With DFT-r2SCAN, we obtain for Sc$_4$Mo$_{12}$N$_{21}$ (P$\bar{6}$2m) a modulus of rigidity of 184 GPa and an E-modulus of 456 GPa.
With DFT-r2SCAN, we obtain for Y8Ir3Pd21 (Fm-3m) a modulus of rigidity of 62 GPa and an E-modulus of 162 GPa.
With DFT-r2SCAN, we obtain for Co$_3$Ni (P4/nmm) a formation energy per atom of 0.00 eV per atom.
Calculations on AcVO4 (Pnma) (no spin) with DFT-r2SCAN yield a formation energy per atom of -3.28 eV per atom.
With DFT-r2SCAN, we obtain for the (001) surface of Sn9As6OS2 (Cm) a specific surface energy of 0.33 J/m^2.
With DFT-r2SCAN, we obtain for NiAs-type AlAs a bulk modulus of 93 GPa. When AlAs (P63/mmc) is measured, the bulk modulus is 73 GPa (NiAs type, high-pressure phase, extrapolated to zero pressure, EDXD).
Calculations on the (11-20) surface of NiIr3 (P63/mmc) with DFT-r2SCAN yield a workfunction of 5.07 eV.
Calculations on helium in an interstitial position (He_{i}) in AlBiNaRu3Ti3 (I-4m2) with DFT-r2SCAN yield a binding energy for single-He insertion of -0.17 eV, a ΔV$_{rel}$(He_i) of 14.7 Å^3 and a change in total cell magnetisation on addition of one helium atom of 0.00 Bohr magnetons.
Calculations on Sc2BeB2C (P-6m2) with DFT-r2SCAN yield a bulk modulus of 184 GPa.
Calculations on Co$_3$PtN (P6$_3$/mmc) with DFT-r2SCAN yield a maximum local magnetic moment of 2.13 Bohr magnetons, a spontaneous magnetization of 1.30 T, an absolute DOS spin polarization at E$_F$ of 62 % and an energetic preference for ferromagnetism over the lowest-lying alternative ordering of 23 meV per magnetic atom.
With DFT-HSE06, we obtain for La$_7$Cu$_{16}$InO$_{32}$ (P2) a magnetization M of 0.00 μB/atom.
With RPBE, we obtain for a (001)-oriented Rh$_5$AgIn$_6$ surface (Pmmm) a ΔE_H (RPBE) of -0.22 eV.
With DFT-r2SCAN, we obtain for Mg2RuO4 (P4122) a bulk modulus of 163 GPa.
Calculations on Bi$_4$O$_7$ (P$\bar{1}$) with r2SCAN+D4 yield a theoretical density of 9.27 g/cm³ and a formation energy ΔE$_{cp}$ relative to the most competing phases of -11 meV per atom.
With rev-vdW-DF2, we obtain for BaSn$_2$As$_2$ (R$\bar{3}$m) a V/N of 29.8 Å³ per atom.
Calculations on the (310) surface of Pd5B2 (C2/c) with DFT-r2SCAN yield a workfunction of 4.89 eV.